DFT results

gaseous Ga(O2CH)3⁺ (doublet, rearranged, cation of: tris(formato)gallium) was studied in ωB97X-D3(BJ), where its distance between the closest pair of gallium and oxygen atoms equals 1.933 Å.

An O atom (bonded to 2 In and 1 Zn; 3.24 Å from the defect) at interstitial H (charge +1; as a hydroxyl; nearest metals Zn at 2.4 Å, In at 2.5 Å, Zn at 2.6 Å, In at 2.7 Å and Zn at 2.7 Å) in indium zinc oxide (amorphous, 1 In per 1 Zn) was studied in LAK on r2SCAN geometries (remark: such values missed their lab check; a learned potential made the glass; includes a lasting rearrangement of the glass), where its ¹⁷O quadrupole coupling C_Q (eQV_zz/h) equals 3.94 MHz.

The reaction Mo(NMe2)4 → C8H23MoN4* + H* (by C-H scission; Mo(NMe2)4 = tetrakis(dimethylamido)molybdenum) at a full inhibitor layer of acetylacetone (enol) (bound by Hacac → C5H7O2* + ½ H2; 3.3 per nm²), less one molecule per cell, on Mo (110), bare (1.54 nm² cell) was studied in r2SCAN+rVV10 (remark: an unconfirmed saddle), where its transition-state C–H distance (reacting atoms) equals 1.74 Å, its transition-state H–Mo distance (reacting atoms) equals 1.99 Å and its transition-state C–Mo distance (reacting atoms) equals 3.45 Å.

the reaction RuCl2(CO)3* → RuCl2(CO)2* + CO* on Ru/Si-terminated CsCl-type RuSi(110) was studied in harmonic transition-state theory on r2SCAN+rVV10//rev-vdW-DF2 (remark: the same calculation in rev-vdW-DF2 missed its lab check on barriers), where its base-10 logarithm of the forward reaction rate constant in s⁻¹ at 200 °C equals 7.4, its base-10 logarithm of the forward reaction rate constant in s⁻¹ at 300 °C equals 8.4, its base-10 logarithm of the forward reaction rate constant in s⁻¹ at 400 °C equals 9.0, its log10(k_rev/s⁻¹) at 300 °C, per site at unit coverages equals 1.0 and its log10 of the fraction of gas-phase collisions with the surface that lead to reaction at 300 °C equals 0.0.

N solute at the Cu(111)∥BLG coincidence-lattice interface (most stable interstitial site, one solute atom per 0.66 nm², matched at 12:13 surface cells, rotated by 16.1°, graphene strained by -1.5% and -1.5%) was studied in r2SCAN+rVV10 (remark: not checked against measurements; an idealized interface, with no sites tried inside the graphene), where its segregation energy relative to an interstitial site in bulk Cu (negative = favorable segregation) equals -0.54 eV.

An O atom (bonded to 2 In, 1 Ga and 1 Zn; 3.30 Å from the defect) at an O vacancy (charge 0; the missing O was bonded to 2 In, 1 Ga and 1 Zn; nearest metals In at 1.9 Å, In at 2.2 Å, Ga at 2.4 Å, Zn at 3.0 Å and Zn at 3.4 Å) in a-In–Ga–Zn–O with cation ratio In:Ga:Zn = 2:1:3 was studied in r²SCAN (remark: not checked against measurements; a learned potential made the glass; includes a lasting rearrangement of the glass; with the core hole its sign may differ), where its initial-state O 1s core-level shift (CLS) from the mean O binding energy in the defect-free film equals -0.09 eV and its O 1s binding energy shift without final-state effects, relative to the same atom in the absence of the defect equals -0.06 eV.

A Zn atom (bonded to 3 O and 1 H; to 4 O without the defect; 1.98 Å from the defect) at an O vacancy holding one H (charge +1; as H on metal; the missing O was bonded to 2 Ga and 1 Zn; nearest metals Ga at 1.8 Å, Zn at 2.0 Å, Ga at 2.7 Å, Zn at 3.1 Å and Zn at 3.6 Å) in amorphous InGaZnO4 of low density (5.24 g/cm³) was studied in r²SCAN (remark: such values missed their lab check; a learned potential made the glass), where its electric quadrupole interaction constant C_Q(⁶⁷Zn) equals 36.3 MHz and its asymmetry parameter η of the electric field gradient tensor equals 0.54.

Within optB88-vdW//r2SCAN+rVV10, RuO4 adsorbed on a full inhibitor layer of trimethoxy(propyl)silane (bound by Si(nPr)(OMe)3 → SiC6H15O3* + ½ H2; 1.9 per nm²) on Ru (0001), bare (1.57 nm² cell) (remark: not checked against measurements; its electronic state is in doubt) is found to have an adsorption energy for molecular (undissociated) adsorption, negative if favorable of -3.25 eV.

A rhodium atom occupying a tin lattice site in rutile tin(IV) oxide (charge -1, atom: O with 2 Sn at 2.03 to 2.04 Å and 1 Rh at 2.05 Å, 2.1 Å from the defect) was studied in r²SCAN, where its QTAIM atomic charge of O in the ground state equals -1.19 e and its change in O Bader charge relative to the perfect crystal equals 0.10 e.

Within B2GP-PLYP-D3(BJ)//ωB97X-D3(BJ), the gas-phase dissociative ionization e⁻ + BMe2(CH2tBu) → BMe2⁺ + CH2tBu + 2 e⁻ (remark: not checked against measurements) is found to have a thermodynamic threshold (T = 0 K) of 10.15 eV.

Within PBE0-D3(BJ)/SMD//B3LYP-D4, the aqueous cleavage of the Si-N bond of SiF3-N(SiH3)2 (a cluster model of silicon nitride) by HF (3 further explicit waters, etchant at 1 mol/L, associative path) (remark: this method missed its lab check) is found to have a ΔGRC relative to isolated reactants (T = 25 °C) of 35.1 kJ/mol, a ΔG‡(TS1) relative to separated reactants (Si–F formation + 2 H transfers, 25 °C) of 37.6 kJ/mol, a ΔG for forming the first intermediate, an adduct, from the separate reactants at 25 °C of 3.2 kJ/mol, a TS2 free energy referenced to the free reactants (H-transfer step, T = 25 °C) of 23.5 kJ/mol, a ΔG of the second intermediate vs. separated reactants (adduct, 25 °C) of 8.2 kJ/mol and a TS3 free energy referenced to the free reactants (Si-O bond making, 25 °C) of 26.0 kJ/mol.

Within optB88-vdW//r2SCAN+rVV10, the reaction RuCp2 → Ru(C5H5)* + C5H5* (RuCp2 = bis(cyclopentadienyl)ruthenium) on OH-terminated amorphous TiO₂ (4.1 OH nm⁻²) (1.46 nm² cell) (remark: r2SCAN+rVV10 missed its lab check on barriers; a higher saddle may lie on the way; one patch of a glass that a learned potential made; the saddle covers only part of the step) is found to have an activation barrier from the adsorbed state of 2.30 eV and a transition-state energy referenced to the reactants at infinite separation of 1.10 eV.